Compound	Case	Theory	Remark	Defect diffusivity at 100 °C in charge state +2, as log10(D in cm²/s)	Defect diffusivity at 200 °C in charge state +2, as log10(D in cm²/s)	Defect diffusivity at 300 °C in charge state +2, as log10(D in cm²/s)	Defect diffusivity at 400 °C in charge state +2, as log10(D in cm²/s)
oxygen vacancy in amorphous InGaZnO4	simulation cell of 168 atoms, sample ID 4	HSE06 (relaxed in HSE06) + transition-state theory with r²SCAN prefactors	a learned potential made the glass; not checked against measurements	-21.3	-17.0	-14.2	-12.3